Simulation summary

We ran RPBE on r²SCAN geometries on one impact of a neutral 25 eV Ne atom on Si(100)-(2×1), with one F on each dimer atom (incident along the normal, aimed at a point 0.1 Å from the highest Si atom, on a line that passes 0.59 Å from F 1.5 Å above the top and 0.10 Å from Si at the top, slab at 0 K, at the moment of the greatest force on the projectile) (remark: not checked against measurements; one trajectory, not a mean) and found that its P.E. w.r.t. the resting slab and a non-interacting projectile is 10.70 eV.